Computed values

RPBE on rescaled r2SCAN geometries run on Mo3Si [Pm-3n], Br trapped at a vacancy of Si, Br next to 12 Mo, including the vacancy's formation, Br taken from HBr with release of H2, removed Si referred to the pure element (remark: not checked against measurements) finished: solution energy (without zero-point energy) = 6.06 eV, solution energy (with zero-point energy from r2SCAN) = 6.06 eV
r²SCAN run on molybdenum monophosphide (MoP) [P-6m2], W diffusion via vacancies, substitutional on the Mo site, paired with a Mo vacancy, chemical potentials limited by the elemental phases or spontaneous vacancy formation, competing compounds neglected (remark: this method missed its lab check; a structure wasn't relaxed in its final electronic state; diffusion in real samples may be far faster) finished: activation energy of diffusion with equilibrium vacancies (Mo-rich) = 6.62 eV, activation energy of diffusion with equilibrium vacancies (P-rich) = 5.21 eV
rev-vdW-DF2 run on N(CH3)3 on the Al-terminated (10-11) surface of Ni2Al3 finished: zero-point energy change on adsorption = 0.07 eV, net Bader charge on the adsorbate = -0.15 e, work function change on adsorption (one adsorbate per 1.21 nm²) = -0.88 eV, highest harmonic wavenumber of the adsorbate = 3026 cm-1
PBEsol ΔSCF on HSE06 geometries run on Al2O3/Si(001), Si atom (bonded to 1 O at 1.63 Å and 3 Si at 2.35 to 2.43 Å; 3.5 Å from the defect's centre; 0.7 Å into the Si from the interface) at an O vacancy with added 2 H (charge +2; 1.0 Å into the amorphous Al2O3 from the interface) in a stack (remark: atoms' shifts narrowly missed their lab check; one small model of the interface; includes a wider rearrangement of the stack; the passivant doesn't stay bonded at the defect; the frozen core made Si's shifts 12% too large in test molecules) finished: core-level Si 2p binding-energy shift (relative to the same atom without the defect) = -1.41 eV, initial-state part of the Si 2p shift (relative to the same atom without the defect) = -1.24 eV, final-state (screening) part of the Si 2p shift (relative to the same atom without the defect) = -0.17 eV
HSE run on wurtzite AlN [P63mc], Si on Al's site next to a vacancy of Al, charge -1, spin 1/2, about C1 symmetry, nucleus: N with 4 Al at 1.89 to 1.90 Å, 2.9 Å from the atom with the most spin finished: principal ¹⁴N hyperfine value (smallest in size) = 2.31 MHz, principal ¹⁴N hyperfine value (middle in size) = 2.31 MHz, principal ¹⁴N hyperfine value (largest in size) = 8.09 MHz, core-polarization part of the isotropic ¹⁴N hyperfine coupling = -1.73 MHz
PBE0-D3(BJ)//ωB97X-D3(BJ) run on the gas-phase silylation NbBr5 + Si2Cl6 → Nb(SiCl3)Br4 + SiBrCl3 (remark: not checked against measurements; an atom bridges the metal and another atom in the product) finished: reaction enthalpy at 298 K = 13.7 kJ/mol
rev-vdW-DF2//r2SCAN+rVV10 run on hydroxylated (010) surface of β-Ga2O3 with terminal and bridging OH densities of 5.8 and 5.8 nm⁻², respectively, reaction O-H* + GaI3 → O-GaI2* + HI (first ligand exchange), 1.37 nm² supercell (remark: not checked against measurements) finished: adsorption energy before reaction (negative if bound) = -1.34 eV, reaction energy (from the separated reactants to the separated products) = -0.71 eV, reaction energy (from the separated reactants to the adsorbed products, before desorption) = -0.70 eV, desorption energy of the gaseous product = -0.01 eV
rev-vdW-DF2 run on Ge/1T-PtS2 monolayer (single adatom) (remark: the same calculation in r2SCAN+rVV10 missed its lab check on barriers) finished: hopping diffusion barrier in the easiest direction = 0.115 eV
ωB97M-V//ωB97X-D3(BJ) run on the gas-phase ligand exchange MoO(CH3)Cl3 + Al(CH3)3 → MoO(CH3)2Cl2 + Al(CH3)2Cl (remark: not checked against measurements) finished: activation enthalpy at 298 K (from separated reactants, singlet path) = -29.7 kJ/mol
transition-state theory on rev-vdW-DF2//r2SCAN+rVV10 run on (2×1) Si(100) with one fluorine atom chemisorbed on each atom of the surface dimers, etch step (*Si)2(*SiF)SiF + CF2(g) → (*Si)(*SiF)SiF-CF2-*Si (CF2 inserting into the Si-Si back bond), cell area 1.18 nm² (remark: r2SCAN+rVV10 missed its lab check on barriers; a barrierless path may exist; a lower path may exist) finished: log10 of the rate of crossing the barrier in s⁻¹ (from the gas at 1 Torr, per free site, 25 °C) = 0.7, log10 of the rate of crossing the barrier in s⁻¹ (from the gas at 1 Torr, per free site, 250 °C) = 0.7, log10 of the rate of crossing the barrier in s⁻¹ (from the gas at 1 Torr, per free site, 600 °C) = 0.9, log10 of the rate constant of crossing the barrier in s⁻¹ (from the adsorbed state, 25 °C) = 8.0, log10 of the rate constant of crossing the barrier in s⁻¹ (from the adsorbed state, 250 °C) = 9.3
HSE run on MgZn3Se4 [P-43m], Fe on the Mg site, ordered alloy, chemical potentials referenced to the elemental phases (remark: a hybrid suits this metal reservoir poorly; not checked against measurements) finished: formation energy with Fermi level in mid gap = 1.38 eV, most stable charge with Fermi level in mid gap = 0.00 e, formation energy with Fermi level at valence band top (charge +1) = 0.86 eV, formation energy with Fermi level at valence band top (charge 0) = 1.38 eV
a mean-field microkinetic model on RPBE//rev-vdW-DF2 (worse than guessing on published processes) run on thermal ALD of Ni on Ni(111) from Ni(CH2CHCH2)2, then N2O, doses: 10 Pa for 2 s then 100 Pa for 10 s, with 5 s purges (remark: this model missed its lab check; the model has no sink for the precursor's carbon, so any that stays limits growth; no growth of Ni, with solid C favoured; that may be false, as this functional puts deposition too far uphill) finished: net Ni growth per cycle (200 °C) = 0.00 atoms/nm², net Ni growth per cycle (300 °C) = 0.0072 atoms/nm²
r2SCAN+rVV10 run on Mo(110) (clean), band of the bend of CH bonded to two C and two Mo (mixed with the skeletal bend at CH bonded to two C and two Mo; the 7th highest in wavenumber of 7 such; 3 modes per cell) at the reacting site after the step RuCp2 → Ru(C5H5)* + C5H5*, 1.1 nm² surface cell (remark: such values missed their lab check in r2SCAN+rVV10; the product may have lower forms) finished: harmonic wavenumber of the band's lowest mode = 729 cm-1, harmonic wavenumber of the band's highest mode = 765 cm-1
r2SCAN+rVV10 run on amorphous TiSi2O6 network, one triplet O2 molecule, at one cell's bottleneck, in a ring of 3 Ti, 4 Si and 7 O atoms, centred 2.33 Å from the nearest atom of the undisturbed glass, closest contact O to O 2.46 Å, at the transition state (remark: a learned potential made the glass; the search can miss sites where the gas takes an electron or reacts) finished: harmonic wavenumber of the guest with the glass held still (highest mode) = 1610 cm-1, harmonic wavenumber of the guest with the glass held still (2nd highest mode) = 290 cm-1, harmonic wavenumber of the guest with the glass held still (3rd highest mode) = 230 cm-1, harmonic wavenumber of the guest with the glass held still (4th highest mode) = 210 cm-1, harmonic wavenumber of the guest with the glass held still (5th highest mode) = 160 cm-1
optB88-vdW//rev-vdW-DF2 run on cyclo[CH(SiCl3)CHCHCHCH]* ⟶ (Cp)* + SiCl3* on Ti5Si3(0001) with mixed Si/Ti termination (remark: the same calculation in rev-vdW-DF2 missed its lab check; the program warned about an electronic state; only an estimate, as no saddle converged; further bonds break past the saddle) finished: activation barrier from the adsorbed reactant = 0.32 eV, energy of the transition state relative to the gas-phase reactant = -1.86 eV
r2SCAN+rVV10//rev-vdW-DF2 run on HMe-amd adsorbed on Al-terminated NiAl(100), HMe-amd: N,N'-dimethylacetamidine (remark: the same calculation in rev-vdW-DF2 missed its lab check on binding energies) finished: harmonic free energy of adsorption at 10 Pa (200 °C) = -1.87 eV, harmonic free energy of adsorption at 10 Pa (300 °C) = -1.54 eV, harmonic free energy of adsorption at 10 Pa (400 °C) = -1.22 eV
r²SCAN run on amorphous gallium zinc oxide with an atomic Ga:Zn ratio of 2:1, 14 non-hydroxyl O atoms (those within 4 Å of the defect) at interstitial H (charge +1; as a hydroxyl; nearest metals Ga at 2.4 Å, Zn at 2.5 Å, Ga at 2.6 Å, Ga at 3.0 Å and Ga at 3.1 Å) (remark: not checked against measurements; a learned potential made the glass; without the cell's charged background, about 0.2 eV higher per unit of positive charge) finished: mean initial-state O 1s binding-energy shift (relative to the same atoms without the defect) = 0.10 eV
harmonic transition-state theory on RPBE//rev-vdW-DF2 run on reaction CH3OH* → CH3* + OH* on Ru(0001) precovered with 1.9 (MeCp) per nm², supercell area of 1.59 nm² finished: log10 of the forward rate constant in s⁻¹ (200 °C) = -2.5, log10 of the forward rate constant in s⁻¹ (300 °C) = 0.3, log10 of the forward rate constant in s⁻¹ (400 °C) = 2.2, log10 of the backward rate constant in s⁻¹ (300 °C, per site at unit coverages) = -5.0, log10 of the reaction probability per collision from the gas (300 °C, if the layer doesn't block it) = -16.8
r2SCAN+rVV10 run on V single atom on a free-standing 1H-MoTe2 monolayer with a single O-for-Te substitution in the top Te layer, landing site when arriving from above (remark: this method missed its lab check) finished: height above the sheet's mid-plane = 2.63 Å
HSE06 ΔSCF on r2SCAN geometries run on B1 magnesium monoxide, Al on the Mg site paired with Li on the Mg site, charge 0, atom: Li with 6 O at 2.13 to 2.18 Å, part of the defect (remark: such values missed their lab check, which had only other elements) finished: core-level Li 1s binding-energy shift (relative to Li on Mg's site at charge -1) = 0.38 eV
BEEF-vdW on rev-vdW-DF2 geometries run on bare α-Al2O3(1-102) slab, ordered monolayer of the carboxylic acid C11H5F17O2 (R-COOH → RCOO* + H*, R = 1H,1H,2H,2H-perfluorodecyl, H* on a surface anion), molecules packed at 3.08 per nm², 3 to a cell (remark: this kind of calculation missed its lab check; such changes were mostly too negative) finished: change in work function on coating (the step in the vacuum level, with no band bending) = 0.01 eV
HISS run on V_O near the a-Al2O3/bixbyite-In2O3(001) interface, at a depth of 3.0 Å in amorphous Al2O3 from interface 1, 3-fold coordinated by Al (remark: one site in one model; not converged with the cell's size; a lower structure may be missing; the same calculation in HSE06 missed its lab check) finished: effective correlation energy U (charge +1) = -2.80 eV
rev-vdW-DF2 run on surface reaction CH3CH(CH3)NH_ads → CH3CH(CH3)N_ads + H_ads on CoSi2(110), Co/Si termination (remark: not checked against measurements) finished: reaction energy (each species adsorbed separately) = 0.11 eV
r²SCAN run on La on Si's site near the interface of SiO2 on Si(001) (model 3), 2.0 Å into the amorphous SiO2 from interface 2, at a site bonded to 4 O, Fermi level at the VBM of Si, against double hcp La and Si (remark: one site in one model; not checked against measurements) finished: formation energy (charge -1) = 0.31 eV